First-principles data

We ran GGA-PBEsol on a Mo-on-Cu substitution in infinite-layer CaCuO2 (sublattice concentration 1/8) and found that its density of states N(E) averaged over approximately EF ± 0.4 eV is 0.285 states/eV per atom.